Calculations on W at the coincidence-site-lattice interface Rh(111)/bcc Ta(110) (one solute atom per 0.75 nm², matched at 6:5 surface cells, rotated by 19.5°, Ta strained by -0.4% and -2.4%) with RPBE (remark: not checked against measurements; an idealized interface, with no sites tried inside the Ta) yield an E_seg,min (from a bulk Rh substitutional site, negative if bound) of 0.11 eV.
With DFT (r2SCAN), we obtain for Al at the coincidence boundary between Rh (111) and Ti (0001) (substituting on the most compressed Rh site, one solute atom per 1.00 nm², matched at 16:13 surface cells, rotated by 13.9°, Ti strained by 1.6% and 1.6%) (remark: not checked against measurements; an idealized interface, with no sites tried inside the Ti) a solute segregation energy, referenced to a substitutional site in bulk Rh (negative values favour segregation) of 0.11 eV.